Simulation summary

[r²SCAN+rVV10//rev-vdW-DF2] CH3NCH2 adsorbed on Si-terminated NbSi2(10-12) precovered with 13.7 Si per nm², 1.53 nm² cell (remark: the same calculation in rev-vdW-DF2 missed its lab check on clean surfaces; the surface itself rearranges; the layer rearranges into a lower form than its reference): adsorption energy (negative if bound) = -2.13 eV, change in adsorption energy from the clean surface (positive if weaker) = -0.16 eV
[HSE06] Si self-diffusion along the Σ3 (112)[1-10] symmetric tilt grain boundary in diamond-cubic Si, with charge 0 (remark: not checked against measurements): migration barrier of the Si vacancy (along [1-10]) = 1.22 eV, migration barrier of the Si vacancy (along [11-1]) = 1.65 eV, migration barrier of the Si self-interstitial (along [1-10]) = 0.42 eV, migration barrier of the Si self-interstitial (along [11-1]) = 1.56 eV
[PBEsol ΔSCF on r²SCAN+rVV10 geometries] (101) surface of α-cristobalite SiO2 with NH2 at a coverage of 4.9 nm⁻², C atom (in C6H18N3Sn; bonded to 3 H and N; one of 6 alike) of the adsorbed product of the step N-H* + Sn(NMe2)4 → N-Sn(NMe2)3* + HNMe2, at a coverage of 0.61/nm² (remark: not checked against measurements; one of several forms of this termination; the surface is metastable, as it has a lower form; the product may have lower forms): core-level C 1s binding-energy shift (relative to C bonded to 3 H and N in gaseous Sn(NMe2)4) = -0.82 eV
[r²SCAN with a full core hole] amorphous indium gallium zinc oxide with an atomic ratio of In:Ga:Zn = 1:1:4, O atom (neighbours Ga at 1.81 Å (which has 4 O), Zn at 1.86 Å (4 O), Zn at 1.93 Å (4 O)), defect-free, melt-quenched sample 6, broadened by 1 eV, energy scale aligned to the experimental peak of ZnO (remark: not checked against measurements; a learned potential made the glass): peak cross-section of the O K-edge absorption (1st of 4 peaks) = 0.94 Mb, peak cross-section of the O K-edge absorption (2nd of 4 peaks) = 0.97 Mb, peak cross-section of the O K-edge absorption (3rd of 4 peaks) = 0.49 Mb, peak cross-section of the O K-edge absorption (4th of 4 peaks) = 0.50 Mb
[HSE06] monoclinic zirconium dioxide [P21/c, No. 14], Ti-N pair (Ti_Zr–N_O), charge +2, spin 1/2, on the O site with 3 Zr at a mean 2.09 Å, about C1 symmetry, nucleus: Zr with 6 O at 2.05 to 2.27 Å and 1 N at 2.37 Å, 2.37 Å from the atom with the most spin (remark: not checked against measurements): quadrupole coupling eQVzz/h of ⁹¹Zr = 30.7 MHz, field-gradient asymmetry η = 0.77
[TASK on r²SCAN+rVV10 geometries] (111)-oriented polar orthorhombic HfO2 (space group Pca2_1) between short-circuited (0001)-oriented ruthenium electrodes, 6 cation planes thick, hcp Ru strained to fit the film, abrupt single-domain model, polarization counted from cubic fluorite, with 1/2 O removed and 1/2 N added for each outermost cation at its top interface, polarized toward the top interface (remark: not checked against measurements): shift of the top interface's electron barrier from the stoichiometric interface's = -0.46 eV
[ωB97X-D3(BJ)] transition state of the gas-phase protolysis Pt(MeCp)(CH3)3 + PH3 → Pt(MeCp)(CH3)2(PH2) + CH4, singlet pathway: magnitude of the imaginary frequency = 1021 cm-1, Pt-H distance (additional bond between the two reactants) = 1.67 Å, Pt-H Mayer bond order (additional bond between the two reactants) = 0.30, total Hirshfeld charge on the first reactant's atoms = 0.07 e
[HSE06-D3(BJ)//r²SCAN+rVV10] β-Si3N4(0001) with 6.0 NH2 and 6.0 NH per nm², reaction N-H* + SiH3Cl → N-SiH3* + HCl (first ligand exchange), 1.50 nm² cell (remark: r2SCAN+rVV10 missed its lab check on barriers): activation barrier (from an intermediate) = 0.51 eV, transition-state energy (relative to the separated reactants) = -0.08 eV, reverse barrier (from an intermediate) = 0.43 eV, overall barrier (largest rise from any state to a later one, desorption included) = 0.69 eV
[r²SCAN+rVV10] Hf0.5Zr0.5O2:Ga (12.5 cat%) in the monoclinic P21/c phase with compensating V_O on 3.12% of sites, film constrained in plane to the (111) net of the polar phase, biaxially strained by -2%, own lowest-energy orientation, alloy modeled by one Hf14Zr14Ga4O62 SQS (remark: the monoclinic phase is strongly distorted): effective coordination number of O = 3.2
[r²SCAN] amorphous In-Ga oxide (In:Ga = 1:5), O atom (bonded to 3 Ga; 3.85 Å from the defect) at interstitial H (charge -1; as a hydroxyl; nearest metals Ga at 2.4 Å, Ga at 2.5 Å, Ga at 2.5 Å, Ga at 2.7 Å and Ga at 2.8 Å) (remark: such values missed their lab check; a learned potential made the glass; metals trap two of the electrons, and in HSE06 such forms are almost never as stable as charge +1): quadrupole coupling C_Q of ¹⁷O = 5.21 MHz, field-gradient asymmetry η = 0.32
[HSE06 on r²SCAN+rVV10 geometries] TiO2 in the anatase structure with 1 interstitial B accompanying 3 B-for-Ti substitution per 16 formula units, stress-free, lowest-energy arrangement identified (remark: the same calculation in r2SCAN+rVV10 missed its lab check; the rutile cell can't hold a distortion that may lower it; these methods wrongly put other TiO2 phases below rutile): energy relative to the rutile phase = -16.7 meV per formula unit
[r²SCAN+rVV10//rev-vdW-DF2] reaction MoCp2Cl2* → MoCpCl2* + (Cp)* on Mo(110) precovered with 11.4 H per nm², slab cell with a surface area of 1.75 nm² (remark: the same calculation in rev-vdW-DF2 missed its lab check on clean surfaces' barriers; an adsorbed state may be short-lived; DFT didn't follow the whole path): activation barrier from the adsorbed reactant = 1.38 eV
[HSE06 on r²SCAN geometries] hexagonal gallium nitride [P63mc, No. 186], interstitial fluorine at an a-type threading edge dislocation (TED), Burgers vector 1/3⟨11-20⟩, line along [0001], glide plane (1-100), core structure: 8 ring, one defect per 10.4 Å of line (remark: the same calculation in r2SCAN missed its lab check in Si; the clean core has a lower form, which was corrected for; the core shifts or is rebuilt, so it depends on the defects' spacing): binding energy to the dislocation (positive if they attract, charge -1) = 3.92 eV
[r²SCAN] amorphous indium-gallium oxide (1:2 In:Ga), O atom (bonded to 2 In and 1 Ga at 1.88 to 2.11 Å), pristine structure from quench run 7 (remark: such values missed their lab check; a learned potential made the glass): quadrupole coupling C_Q of ¹⁷O = 3.94 MHz, field-gradient asymmetry η = 0.70
[DD-r²SCAN] 4H-silicon carbide [P63mc, No. 186], F-C pair (F_C–C_Si), Si on h and C on k, m = 0 μB at charge +3, m = 1 μB at charge +2, q = +3 in a metastable configuration (remark: such values missed their lab check): emission width at 0 K (electron capture at charge +3) = 0.41 eV
[r²SCAN on r²SCAN+rVV10 geometries] 2H-WSe2 (P63/mmc) with Cl on 1% of the Se sites (3.2×10²⁰ cm⁻³), bulk layered crystal, periodic array of neutral dopants, at the undoped r2SCAN+rVV10 lattice, no spin-orbit coupling (remark: not checked against measurements): Fermi level above the conduction band edge (undoped host with as many electrons in rigid bands) = 0.100 eV, density of states at the Fermi level (undoped host with as many electrons in rigid bands) = 5.1e+21 per eV per cm³